DFT (r2SCAN) run on LaAu3In in No. 63 finished: electric field gradient asymmetry η at the lanthanum nucleus = 0.30
DFT (r2SCAN) run on V4Cr3Ir in No. 123 finished: electric field gradient asymmetry η at the vanadium nucleus = 0.71, principal component of the electric field gradient at the iridium site = 3.88 ×10²¹ V/m², electric field gradient asymmetry η at the iridium nucleus = 0.00
DFT (r2SCAN) run on Y3Mg3PtAu2 in No. 189 finished: electric field gradient asymmetry η at the yttrium nucleus = 0.08
DFT (r2SCAN) run on Mg2Zr3NiIr2Al in No. 38 finished: electric field gradient asymmetry η at the aluminum nucleus = 0.14
DFT (r2SCAN) run on SrRuOsP2 in No. 119 finished: electric field gradient asymmetry η at the phosphorus nucleus = 0.19
DFT (r2SCAN) run on Zr2PtGe2 in P4/mbm finished: electric field gradient asymmetry η at the zirconium nucleus = 0.18, principal component of the electric field gradient at the platinum site = -10.4 ×10²¹ V/m², electric field gradient asymmetry η at the platinum nucleus = 0.00
DFT (r2SCAN) run on MnIr4CuGa2 in P4/mmm finished: electric field gradient asymmetry η at the manganese nucleus = 0.38, principal component of the electric field gradient at the iridium site = 3.39 ×10²¹ V/m², electric field gradient asymmetry η at the iridium nucleus = 0.79
DFT (r2SCAN) run on Sc2Co3Si5 in No. 15 finished: electric field gradient asymmetry η at the scandium nucleus = 0.88, modulus of the scandium nuclear quadrupole coupling e²Qq/h = 5.43 MHz, highest zero-field quadrupole resonance frequency of the Sc nuclei = 1.07 MHz
DFT (r2SCAN) run on Ba2NiPt4Sb3 in No. 115 finished: electric field gradient asymmetry η at the nickel nucleus = 0.12
DFT (r2SCAN) run on V2RuIr in No. 71 finished: electric field gradient asymmetry η at the ruthenium nucleus = 0.81
DFT (r2SCAN) run on RhPt3B in No. 71 finished: electric field gradient asymmetry η at the rhodium nucleus = 0.72
DFT (r2SCAN) run on BaCa2Ga in P4/mmm finished: electric field gradient asymmetry η at the barium nucleus = 0.00, electric field gradient asymmetry η at the calcium nucleus = 0.00, electric field gradient asymmetry η at the gallium nucleus = 0.00
r2SCAN+rVV10 run on Ba2Au2P in No. 12 finished: electric field gradient asymmetry η at the phosphorus nucleus = 0.15
DFT (r2SCAN) run on Co2RhIr9 in No. 123 finished: electric field gradient asymmetry η at the cobalt nucleus = 0.00
DFT (r2SCAN) run on La4Pt in No. 87 finished: electric field gradient asymmetry η at the lanthanum nucleus = 0.25, principal component of the electric field gradient at the platinum site = 9.58 ×10²¹ V/m², electric field gradient asymmetry η at the platinum nucleus = 0.00
DFT (r2SCAN) run on Pt2RhSi in No. 12 finished: electric field gradient asymmetry η at the rhodium nucleus = 0.04
DFT (r2SCAN) run on Sr2Au6Ge3 in No. 189 finished: electric field gradient asymmetry η at the germanium nucleus = 0.47
DFT (r2SCAN) run on VPt2Zn in No. 123 finished: electric field gradient asymmetry η at the vanadium nucleus = 0.05, principal component of the electric field gradient at the platinum site = 10.3 ×10²¹ V/m², electric field gradient asymmetry η at the platinum nucleus = 0.51
DFT (r2SCAN) run on Y5SnSi2 in No. 140, Mössbauer hyperfine parameters of 119Sn finished: electric field gradient asymmetry η at the tin nucleus = 0.00
DFT (r2SCAN) run on Y12Ni6Ag in No. 204 finished: electric field gradient asymmetry η at the yttrium nucleus = 0.03
DFT (r2SCAN) run on Ba3LuRuIrO9 in P63mc finished: electric field gradient asymmetry η at the ruthenium nucleus = 0.15
r2SCAN+rVV10 run on TlAuBr2Cl2 in No. 15 finished: electric field gradient asymmetry η at the thallium nucleus = 0.24, principal component of the electric field gradient at the gold site = -5.60 ×10²¹ V/m², electric field gradient asymmetry η at the gold nucleus = 0.50, modulus of the gold nuclear quadrupole coupling e²Qq/h = 74.1 MHz, highest zero-field quadrupole resonance frequency of the Au nuclei = 38.6 MHz
DFT (r2SCAN) run on Mg2CoIrGe2 in No. 72 finished: electric field gradient asymmetry η at the germanium nucleus = 0.03
DFT (r2SCAN) run on Ba4LaMg5 in No. 123 finished: electric field gradient asymmetry η at the lanthanum nucleus = 0.00
DFT (r2SCAN) run on Gd3Mg3HgGa2 in No. 189 finished: electric field gradient asymmetry η at the magnesium nucleus = 0.27
r2SCAN+rVV10 run on Tl2HgGeTe4 in I-42m finished: electric field gradient asymmetry η at the thallium nucleus = 0.19, principal component of the electric field gradient at the mercury site = -6.08 ×10²¹ V/m², electric field gradient asymmetry η at the mercury nucleus = 0.00, modulus of the mercury nuclear quadrupole coupling e²Qq/h = 56.9 MHz, highest zero-field quadrupole resonance frequency of the Hg nuclei = 28.4 MHz
DFT (r2SCAN) run on La2Au2In in No. 127 finished: electric field gradient asymmetry η at the lanthanum nucleus = 0.29, principal component of the electric field gradient at the gold site = 26.6 ×10²¹ V/m², electric field gradient asymmetry η at the gold nucleus = 0.03
DFT (r2SCAN) run on RhPtSb4 in No. 14 finished: electric field gradient asymmetry η at the rhodium nucleus = 0.18, principal component of the electric field gradient at the platinum site = -3.61 ×10²¹ V/m², electric field gradient asymmetry η at the platinum nucleus = 0.39
DFT (r2SCAN) run on La2RuOsP2O2 in P-4m2 finished: electric field gradient asymmetry η at the lanthanum nucleus = 0.31
DFT (r2SCAN) run on Rb2MnIr3O12 in No. 166 finished: electric field gradient asymmetry η at the iridium nucleus = 0.07, modulus of the iridium nuclear quadrupole coupling e²Qq/h = 346 MHz, highest zero-field quadrupole resonance frequency of the Ir nuclei = 173 MHz
DFT (r2SCAN) run on Ti3PdPt2ZnIn2 in No. 38 finished: electric field gradient asymmetry η at the palladium nucleus = 0.49, principal component of the electric field gradient at the platinum site = 20.2 ×10²¹ V/m², electric field gradient asymmetry η at the platinum nucleus = 0.39
DFT (r2SCAN) run on Ru4Ir5 in No. 139 finished: electric field gradient asymmetry η at the ruthenium nucleus = 0.68